Relaxed structures from a DFT study of interstitial V at the Lomer edge dislocation in Si (Fd-3m)

They can include metastable forms and reference structures, such as a clean host or a free molecule. Learned potentials proposed many of the starting structures, and made any amorphous part.

The defect in the dipole's cell (Si560V, charge -1), relaxed in r2SCAN:
561
Lattice="19.118 -19.3038 -1.9265 19.1181 19.3038 1.9234 0 0 15.3992" pbc="T T T"
Si 19.291 -17.201 -0.002
Si 21.278 -15.833 -0.002
Si 17.535 -15.74 -0.003
Si 15.895 -11.681 -0.002
Si 19.639 -11.723 -0.003
Si 23.472 -11.727 -0.003
Si 12.126 -11.561 -0.001
Si 25.445 -10.37 -0.005
Si 14.048 -10.296 -0.002
Si 17.782 -10.317 -0.002
Si 21.556 -10.334 -0.003
Si 8.268 -6.474 -0.001
Si 12.108 -6.474 -0.002
Si 15.816 -6.311 -0.002
Si 19.514 -6.196 -0.004
Si 23.371 -6.173 -0.008
Si 27.291 -6.09 -0.032
Si 31.244 -6.018 0.002
Si 10.188 -5.239 -0.001
Si 6.486 -5.023 -0.001
Si 13.89 -5.024 -0.002
Si 17.564 -4.814 -0.002
Si 21.373 -4.807 -0.003
Si 25.252 -4.751 -0.008
Si 29.21 -4.645 -0.028
Si 9.007 -1.245 -0.002
Si 11.386 -1.245 -0.001
Si 5.429 -0.76 -0.002
Si 14.972 -0.761 -0.002
Si 1.572 -0.694 -0.001
Si 18.839 -0.705 -0.002
Si 22.709 -0.665 -0.003
Si 26.65 -0.551 -0.001
Si 36.06 -0.576 -0.017
Si 33.276 -4.662 0.057
Si 31.859 -0.771 0.255
Si 18.934 -18.52 1.934
Si 21.42 -14.473 1.929
Si 17.628 -14.438 1.944
Si 19.565 -13.07 1.936
Si 23.412 -13.122 1.926
Si 15.833 -12.994 1.923
Si 10.191 -9.016 1.924
Si 14.045 -9.012 1.924
Si 17.776 -8.983 1.924
Si 21.546 -8.949 1.924
Si 25.434 -8.942 1.923
Si 29.302 -8.923 1.923
Si 8.259 -7.75 1.924
Si 12.121 -7.749 1.924
Si 15.886 -7.623 1.924
Si 19.618 -7.56 1.924
Si 23.459 -7.567 1.923
Si 27.35 -7.498 1.923
Si 10.192 -3.994 1.924
Si 6.586 -3.722 1.924
Si 13.797 -3.723 1.924
Si 17.367 -3.459 1.923
Si 21.168 -3.44 1.923
Si 25.056 -3.362 1.922
Si 28.964 -3.298 1.923
Si 33.175 -3.144 1.923
Si 8.507 -2.477 1.924
Si 11.879 -2.479 1.924
Si 31.019 -2.154 1.922
Si 5 -2.09 1.925
Si 15.388 -2.095 1.923
Si 19.169 -2.051 1.923
Si 22.995 -2.027 1.923
Si 26.914 -1.932 1.922
Si 35.818 -1.892 1.921
V 33.961 -0.497 1.922
Si 7.959 1.901 1.924
Si 12.453 1.9 1.924
Si 3.979 2.033 1.924
Si 16.45 2.027 1.923
Si 20.31 2.059 1.923
Si 24.112 2.098 1.923
Si 34.725 2.245 1.92
Si 31.044 2.421 1.923
Si 27.655 2.464 1.922
Si 10.204 3.117 1.924
Si 14.346 3.349 1.924
Si 6.071 3.353 1.924
Si 18.292 3.443 1.924
Si 22.124 3.462 1.923
Si 25.725 3.707 1.923
Si 32.957 3.694 1.922
Si 29.365 3.96 1.923
Si 8.259 7.487 1.923
Si 12.13 7.492 1.924
Si 16.032 7.582 1.925
Si 19.873 7.572 1.924
Si 23.612 7.622 1.923
Si 27.385 7.734 1.923
Si 10.19 8.933 1.923
Si 14.052 8.949 1.925
Si 17.949 8.97 1.926
Si 21.723 8.987 1.924
Si 25.461 9.002 1.923
Si 29.312 9.007 1.922
Si 23.674 12.996 1.923
Si 19.964 13.118 1.921
Si 16.053 13.187 1.943
Si 18.089 14.498 1.909
Si 21.923 14.494 1.925
Si 31.861 -0.772 3.588
Si 15.892 -11.681 3.848
Si 12.127 -11.563 3.847
Si 14.047 -10.295 3.849
Si 8.268 -6.475 3.85
Si 12.108 -6.474 3.849
Si 15.815 -6.311 3.85
Si 31.244 -6.018 3.843
Si 10.188 -5.239 3.849
Si 6.486 -5.023 3.85
Si 13.889 -5.024 3.849
Si 17.564 -4.814 3.849
Si 21.373 -4.807 3.85
Si 33.276 -4.662 3.789
Si 9.007 -1.245 3.849
Si 11.386 -1.244 3.849
Si 14.971 -0.761 3.849
Si 18.84 -0.705 3.849
Si 22.709 -0.665 3.849
Si 26.651 -0.55 3.846
Si 12.84 0.549 3.849
Si 7.559 0.551 3.849
Si 3.631 0.681 3.849
Si 16.779 0.673 3.849
Si 20.651 0.714 3.849
Si 24.525 0.762 3.849
Si 34.269 0.924 3.823
Si 30.549 1.137 3.818
Si 28.154 1.212 3.835
Si 10.2 4.579 3.849
Si 14.219 4.747 3.849
Si 18.11 4.815 3.848
Si 21.928 4.82 3.848
Si 25.615 5.014 3.845
Si 33.024 5.016 3.836
Si 29.328 5.216 3.842
Si 12.158 6.044 3.849
Si 16.109 6.177 3.849
Si 19.975 6.202 3.848
Si 23.687 6.306 3.847
Si 27.405 6.455 3.846
Si 31.24 6.466 3.846
Si 21.716 10.326 3.848
Si 25.455 10.289 3.848
Si 14.044 10.387 3.849
Si 17.94 10.365 3.849
Si 23.611 11.68 3.848
Si 12.113 11.834 3.849
Si 16.021 11.758 3.849
Si 19.87 11.75 3.848
Si 18.348 15.829 3.848
Si 22.13 15.854 3.849
Si 20.325 17.266 3.848
Si 19.243 -17.211 3.868
Si 17.426 -15.815 3.856
Si 21.246 -15.838 3.857
Si 19.642 -11.717 3.86
Si 23.472 -11.726 3.852
Si 25.445 -10.369 3.852
Si 17.78 -10.318 3.85
Si 21.559 -10.33 3.855
Si 19.513 -6.195 3.85
Si 23.371 -6.172 3.853
Si 27.29 -6.09 3.877
Si 25.253 -4.75 3.853
Si 29.209 -4.646 3.873
Si 5.429 -0.759 3.851
Si 1.571 -0.693 3.85
Si 36.059 -0.575 3.86
Si 6.183 4.749 3.851
Si 8.239 6.043 3.85
Si 35.561 -1.978 5.743
Si 31.547 -1.904 5.679
Si 31.022 2.412 5.737
Si 18.854 -18.582 5.771
Si 17.592 -14.47 5.782
Si 21.409 -14.479 5.782
Si 19.542 -13.094 5.778
Si 23.404 -13.126 5.778
Si 15.823 -12.996 5.772
Si 10.19 -9.018 5.774
Si 14.043 -9.013 5.775
Si 17.774 -8.983 5.776
Si 25.429 -8.95 5.787
Si 21.546 -8.946 5.779
Si 29.303 -8.924 5.776
Si 8.26 -7.751 5.774
Si 12.12 -7.75 5.774
Si 15.885 -7.623 5.775
Si 19.616 -7.561 5.775
Si 23.459 -7.568 5.78
Si 27.342 -7.513 5.792
Si 10.191 -3.992 5.774
Si 6.581 -3.721 5.774
Si 13.801 -3.721 5.774
Si 17.381 -3.456 5.773
Si 21.205 -3.433 5.773
Si 25.15 -3.342 5.771
Si 33.45 -3.328 5.75
Si 29.295 -3.126 5.758
Si 8.503 -2.477 5.774
Si 11.88 -2.478 5.775
Si 4.988 -2.094 5.773
Si 15.396 -2.095 5.773
Si 19.19 -2.049 5.773
Si 23.046 -2.019 5.773
Si 27.049 -1.902 5.769
Si 7.949 1.901 5.776
Si 12.449 1.9 5.774
Si 3.954 2.032 5.777
Si 16.448 2.027 5.774
Si 20.305 2.059 5.773
Si 24.104 2.098 5.772
Si 34.553 2.14 5.809
Si 27.634 2.454 5.754
Si 10.199 3.117 5.775
Si 14.343 3.349 5.774
Si 6.056 3.351 5.776
Si 18.289 3.444 5.774
Si 22.118 3.463 5.774
Si 25.714 3.709 5.767
Si 32.911 3.716 5.761
Si 29.342 3.95 5.754
Si 8.259 7.488 5.776
Si 12.13 7.493 5.774
Si 16.032 7.582 5.773
Si 19.873 7.572 5.773
Si 23.613 7.621 5.771
Si 27.385 7.733 5.77
Si 10.19 8.933 5.775
Si 14.052 8.949 5.773
Si 17.949 8.97 5.772
Si 21.723 8.987 5.772
Si 25.461 9.002 5.772
Si 29.312 9.005 5.772
Si 23.675 12.994 5.773
Si 19.964 13.118 5.776
Si 16.053 13.187 5.754
Si 18.089 14.498 5.787
Si 21.923 14.493 5.772
Si 19.202 -17.245 7.697
Si 21.22 -15.861 7.696
Si 17.392 -15.84 7.697
Si 15.887 -11.685 7.699
Si 19.631 -11.728 7.699
Si 23.469 -11.729 7.702
Si 12.122 -11.569 7.698
Si 25.442 -10.375 7.706
Si 14.043 -10.3 7.699
Si 17.776 -10.32 7.699
Si 21.552 -10.338 7.7
Si 8.27 -6.475 7.699
Si 12.11 -6.473 7.699
Si 15.82 -6.308 7.699
Si 19.523 -6.191 7.698
Si 23.392 -6.159 7.698
Si 27.342 -6.039 7.698
Si 31.27 -6.023 7.691
Si 10.19 -5.239 7.699
Si 6.488 -5.024 7.699
Si 13.892 -5.023 7.699
Si 17.571 -4.813 7.698
Si 21.387 -4.803 7.698
Si 25.283 -4.736 7.697
Si 33.334 -4.719 7.684
Si 29.3 -4.571 7.691
Si 9.002 -1.244 7.699
Si 11.383 -1.243 7.699
Si 5.412 -0.762 7.699
Si 14.973 -0.761 7.698
Si 1.543 -0.701 7.698
Si 18.844 -0.705 7.699
Si 22.718 -0.665 7.698
Si 35.905 -0.661 7.689
Si 31.946 -0.572 7.65
Si 26.663 -0.55 7.694
Si 7.548 0.548 7.699
Si 12.84 0.548 7.699
Si 3.608 0.675 7.698
Si 16.781 0.673 7.698
Si 20.654 0.715 7.698
Si 24.529 0.764 7.697
Si 34.087 0.756 7.693
Si 28.126 1.237 7.691
Si 30.51 1.232 7.692
Si 10.198 4.579 7.7
Si 6.176 4.747 7.701
Si 14.218 4.748 7.699
Si 18.109 4.815 7.698
Si 21.926 4.82 7.698
Si 25.613 5.012 7.693
Si 33.015 5.014 7.693
Si 29.324 5.205 7.682
Si 8.236 6.042 7.701
Si 12.157 6.044 7.699
Si 16.108 6.178 7.698
Si 19.974 6.203 7.698
Si 23.686 6.306 7.696
Si 27.405 6.451 7.691
Si 31.231 6.462 7.694
Si 21.719 10.323 7.698
Si 25.457 10.285 7.699
Si 14.045 10.387 7.696
Si 17.937 10.371 7.691
Si 19.874 11.748 7.698
Si 23.613 11.677 7.698
Si 12.114 11.834 7.691
Si 16.016 11.768 7.681
Si 18.278 15.896 7.691
Si 22.115 15.851 7.697
Si 20.309 17.264 7.693
Si 18.854 -18.582 9.624
Si 17.59 -14.472 9.612
Si 21.406 -14.484 9.613
Si 19.54 -13.096 9.617
Si 23.4 -13.133 9.617
Si 15.822 -12.998 9.625
Si 10.191 -9.018 9.623
Si 14.045 -9.012 9.622
Si 17.777 -8.982 9.622
Si 21.553 -8.943 9.618
Si 25.446 -8.932 9.621
Si 29.312 -8.917 9.622
Si 8.261 -7.751 9.623
Si 12.121 -7.75 9.623
Si 15.887 -7.623 9.622
Si 19.621 -7.559 9.622
Si 23.468 -7.561 9.62
Si 27.368 -7.481 9.622
Si 10.191 -3.992 9.624
Si 6.581 -3.721 9.624
Si 13.801 -3.72 9.623
Si 17.384 -3.456 9.623
Si 21.21 -3.432 9.623
Si 25.159 -3.34 9.622
Si 33.459 -3.34 9.622
Si 29.309 -3.117 9.622
Si 8.503 -2.477 9.623
Si 11.879 -2.477 9.624
Si 4.986 -2.096 9.624
Si 15.397 -2.095 9.623
Si 19.193 -2.05 9.623
Si 23.052 -2.018 9.623
Si 35.564 -2.01 9.621
Si 27.056 -1.895 9.622
Si 31.567 -1.893 9.622
Si 7.942 1.898 9.623
Si 12.449 1.9 9.624
Si 3.943 2.027 9.624
Si 16.449 2.027 9.623
Si 20.306 2.059 9.623
Si 24.104 2.098 9.623
Si 34.521 2.096 9.62
Si 27.629 2.466 9.622
Si 31.005 2.459 9.622
Si 10.196 3.116 9.623
Si 6.048 3.347 9.623
Si 14.343 3.349 9.624
Si 18.289 3.444 9.623
Si 22.117 3.464 9.624
Si 25.707 3.715 9.622
Si 32.92 3.715 9.621
Si 29.32 3.979 9.622
Si 8.258 7.488 9.626
Si 12.131 7.493 9.624
Si 16.033 7.583 9.623
Si 19.872 7.575 9.621
Si 23.614 7.619 9.623
Si 27.389 7.723 9.622
Si 10.192 8.933 9.626
Si 14.054 8.95 9.621
Si 17.948 8.975 9.618
Si 21.724 8.986 9.623
Si 25.466 8.995 9.623
Si 29.31 9.003 9.622
Si 23.678 12.993 9.622
Si 19.967 13.122 9.62
Si 16.101 13.152 9.62
Si 18.103 14.516 9.616
Si 21.926 14.491 9.622
Si 19.242 -17.213 11.528
Si 17.426 -15.816 11.538
Si 21.244 -15.84 11.538
Si 15.892 -11.682 11.548
Si 19.641 -11.719 11.533
Si 23.47 -11.731 11.538
Si 12.127 -11.563 11.548
Si 25.442 -10.376 11.536
Si 14.047 -10.296 11.547
Si 17.78 -10.318 11.545
Si 21.558 -10.333 11.538
Si 8.27 -6.475 11.548
Si 12.11 -6.474 11.548
Si 15.82 -6.31 11.547
Si 19.523 -6.192 11.546
Si 23.39 -6.163 11.546
Si 27.341 -6.04 11.546
Si 10.19 -5.239 11.548
Si 6.488 -5.024 11.548
Si 13.893 -5.023 11.547
Si 17.571 -4.814 11.547
Si 21.387 -4.804 11.547
Si 25.281 -4.738 11.547
Si 9.001 -1.244 11.548
Si 11.383 -1.243 11.549
Si 5.412 -0.762 11.549
Si 14.973 -0.761 11.548
Si 1.542 -0.702 11.55
Si 18.844 -0.705 11.548
Si 22.718 -0.665 11.548
Si 7.548 0.548 11.549
Si 12.84 0.548 11.548
Si 3.607 0.675 11.549
Si 16.781 0.673 11.548
Si 20.654 0.715 11.548
Si 24.529 0.764 11.548
Si 34.087 0.756 11.548
Si 10.198 4.578 11.548
Si 6.176 4.745 11.547
Si 14.219 4.748 11.548
Si 18.109 4.816 11.548
Si 21.924 4.822 11.548
Si 8.236 6.038 11.547
Si 12.158 6.044 11.548
Si 16.109 6.179 11.548
Si 19.971 6.207 11.548
Si 23.686 6.306 11.549
Si 31.231 6.462 11.549
Si 21.718 10.326 11.547
Si 25.458 10.285 11.546
Si 14.054 10.384 11.548
Si 17.949 10.361 11.549
Si 23.615 11.678 11.547
Si 12.129 11.838 11.548
Si 16.033 11.751 11.548
Si 19.873 11.754 11.548
Si 22.115 15.848 11.548
Si 18.287 15.878 11.548
Si 20.307 17.258 11.547
Si 31.27 -6.024 11.552
Si 33.334 -4.719 11.56
Si 29.299 -4.572 11.553
Si 35.905 -0.661 11.553
Si 31.946 -0.571 11.592
Si 26.663 -0.549 11.55
Si 28.127 1.237 11.552
Si 30.51 1.232 11.552
Si 25.613 5.012 11.551
Si 33.014 5.013 11.551
Si 29.324 5.205 11.562
Si 27.405 6.45 11.554
Si 17.628 -14.439 13.45
Si 34.552 2.139 13.432
Si 18.935 -18.521 13.462
Si 21.42 -14.473 13.465
Si 19.565 -13.071 13.458
Si 23.412 -13.123 13.468
Si 15.833 -12.995 13.473
Si 10.191 -9.017 13.473
Si 14.045 -9.012 13.472
Si 17.776 -8.984 13.471
Si 21.544 -8.951 13.467
Si 25.428 -8.953 13.458
Si 29.302 -8.925 13.468
Si 8.259 -7.75 13.473
Si 12.121 -7.749 13.473
Si 15.886 -7.623 13.472
Si 19.617 -7.561 13.47
Si 23.458 -7.571 13.466
Si 27.342 -7.515 13.452
Si 10.191 -3.993 13.473
Si 6.581 -3.721 13.473
Si 13.801 -3.722 13.472
Si 17.381 -3.457 13.472
Si 21.204 -3.434 13.472
Si 25.149 -3.343 13.472
Si 33.449 -3.328 13.495
Si 29.295 -3.126 13.485
Si 8.503 -2.477 13.473
Si 11.88 -2.478 13.473
Si 4.988 -2.095 13.475
Si 15.396 -2.096 13.472
Si 19.189 -2.05 13.472
Si 23.045 -2.02 13.472
Si 35.561 -1.979 13.5
Si 27.048 -1.903 13.475
Si 7.949 1.9 13.472
Si 12.45 1.9 13.473
Si 3.954 2.031 13.471
Si 16.448 2.027 13.473
Si 20.305 2.059 13.472
Si 24.103 2.098 13.474
Si 31.022 2.412 13.508
Si 27.634 2.455 13.489
Si 10.199 3.116 13.472
Si 6.056 3.349 13.472
Si 14.344 3.349 13.473
Si 18.289 3.444 13.473
Si 22.117 3.464 13.472
Si 25.714 3.709 13.477
Si 32.911 3.715 13.482
Si 29.342 3.95 13.491
Si 8.26 7.487 13.47
Si 12.132 7.492 13.472
Si 16.033 7.583 13.474
Si 19.872 7.574 13.476
Si 23.613 7.621 13.473
Si 27.385 7.733 13.475
Si 10.193 8.932 13.471
Si 14.054 8.95 13.475
Si 17.948 8.975 13.479
Si 21.723 8.987 13.472
Si 25.461 9.002 13.473
Si 29.312 9.005 13.472
Si 23.678 12.993 13.472
Si 19.967 13.122 13.476
Si 16.101 13.152 13.477
Si 18.103 14.516 13.48
Si 21.926 14.491 13.473
Si 31.546 -1.903 13.563
Si 12.84 0.548 15.398
Si 7.56 0.55 15.398
Si 3.631 0.68 15.399
Si 16.779 0.673 15.397
Si 20.65 0.714 15.397
Si 24.524 0.762 15.396
Si 34.267 0.921 15.417
Si 30.548 1.138 15.427
Si 28.153 1.213 15.408
Si 10.201 4.579 15.397
Si 6.183 4.748 15.396
Si 14.219 4.748 15.398
Si 18.11 4.815 15.398
Si 21.928 4.82 15.398
Si 25.615 5.014 15.4
Si 33.023 5.016 15.407
Si 29.328 5.216 15.403
Si 8.24 6.042 15.396
Si 12.159 6.044 15.398
Si 16.109 6.178 15.399
Si 19.976 6.203 15.399
Si 23.687 6.307 15.398
Si 27.406 6.454 15.399
Si 31.239 6.466 15.397
Si 21.718 10.323 15.397
Si 25.455 10.289 15.398
Si 14.045 10.387 15.401
Si 17.936 10.371 15.407
Si 19.873 11.748 15.398
Si 23.611 11.68 15.398
Si 12.113 11.834 15.405
Si 16.015 11.768 15.415
Si 18.278 15.896 15.405
Si 22.115 15.85 15.398
Si 20.309 17.264 15.402
